According to r²SCAN molecular dynamics, the recoil ejection of Hf from the surface of initially bare amorphous HfO2, then modified (O replaced by 2 Br: 2.5 per nm²) (kick along the outward normal to the Hf atom, which has 3 Hf-O and 4 Hf-Br bonds to the surface and lies 1.62 Å below the highest atom, 1.19 nm² cell at 0 K) (remark: not checked against measurements; may be off, as the trajectory didn't conserve energy well; a learned potential made the glass) has a kinetic energy left in the outward centre-of-mass motion of HfBr4 once free of the surface, estimated for a recoil of 12.24 eV of 0.36 eV.